Computed values

crystal  case  functional  remark  log k (base 10, k in s⁻¹) for the surface reaction from the adsorbed state at 250 °C
amorphous SiO2 with 4.1 OH per nm²  reaction O-[C3H9Si]* + AlMe2(OiPr) → O-AlMe(OiPr)* + [C3H9Si]Me (AlMe2(OiPr) = isopropoxodimethylaluminium) at a full inhibitor layer of (dimethylamino)trimethylsilane (bound by SiMe3(NMe2) + H* → SiC3H9* + C2H7N; 2.8 per nm²), less one molecule per cell,, 1.45 nm² cell, gas at 10 Pa  transition-state theory on optB88-vdW//r2SCAN+rVV10  not checked against measurements; one patch of a glass that a learned potential made; the slab has a lower form; with estimated vibrations  -3.5